Computed values

formula; system; functional; remark; result
bare W(110) surface; "tetrakis(dimethylamido)molybdenum adsorbed on a full inhibitor layer of aniline (bound by aniline → C6H6N* + ½ H2; 2.7 per nm²), 1.48 nm² periodic slab model"; r²SCAN+rVV10; -; "shortest distance from the molecule's H to an inhibitor's H 1.89 Å; height of the precursor's Mo above the undisturbed layer's top heavy atom 1.5 Å; net Bader charge of the adsorbed molecule 0.17 e"
bare Ru(0001); "tetrakis(dimethylamido)hafnium adsorbed on a full inhibitor layer of octylphosphonic acid (bound by OctPO3H2 → PC8H18O3* + ½ H2; 5.7 per nm²), less one molecule per cell,, 1.57 nm² cell"; r²SCAN+rVV10; the reference layer relaxed to a lower form; "shortest distance from the molecule's H to an inhibitor's H 2.08 Å; height of the precursor's Hf above the undisturbed layer's top heavy atom 0.9 Å; net Bader charge of the adsorbed molecule 0.01 e"
bare Cu(111) surface; "bis(ethylcyclopentadienyl)ruthenium adsorbed on a full inhibitor layer of (dimethylamino)dimethyl(octyl)silane (bound by SiMe2(nOct)(NMe2) → SiC12H28N* + ½ H2; 1.3 per nm²), 1.48 nm² periodic slab model"; r²SCAN+rVV10; -; "shortest distance from the molecule's H to an inhibitor's H 2.15 Å; height of the precursor's Ru above the undisturbed layer's top heavy atom 1.9 Å; net Bader charge of the adsorbed molecule 0.00 e"
OH-terminated monoclinic HfO2(-111) (2.3 terminal and 2.3 bridging OH nm⁻²); "tricarbonyl(trimethylenemethane)ruthenium adsorbed on a full inhibitor layer of (dimethylamino)trimethylsilane (bound by SiMe3(NMe2) + H* → SiC3H9* + C2H7N; 3.1 per nm²), 1.31 nm² periodic slab model"; r²SCAN+rVV10; -; "shortest distance from the molecule's H to an inhibitor's H 2.19 Å; height of the precursor's Ru above the undisturbed layer's top heavy atom 3.0 Å; net Bader charge of the adsorbed molecule -0.01 e"
hexagonal La2O3(0001) surface with a hydroxyl density of 10.0 OH/nm²; "bis(ethylcyclopentadienyl)ruthenium adsorbed on a full inhibitor layer of aniline (bound by aniline + OH* → C6H6N* + H2O; 3.3 per nm²), 1.20 nm² periodic slab model"; r²SCAN+rVV10; "the slab has a lower form; the surface has many forms, and lower ones may exist"; "shortest distance from the molecule's H to an inhibitor's H 2.15 Å; height of the precursor's Ru above the undisturbed layer's top heavy atom 2.4 Å; net Bader charge of the adsorbed molecule -0.01 e"
bare Co(0001) surface; "tricarbonyl(trimethylenemethane)ruthenium adsorbed on a full inhibitor layer of butylphosphonic acid (bound by BuPO3H2 → PC4H10O3* + ½ H2; 5.4 per nm²), less one molecule per cell,, 1.47 nm² periodic slab model"; r²SCAN+rVV10; -; "shortest distance from the molecule's H to an inhibitor's H 2.22 Å; height of the precursor's Ru above the undisturbed layer's top heavy atom 1.8 Å; net Bader charge of the adsorbed molecule -0.01 e"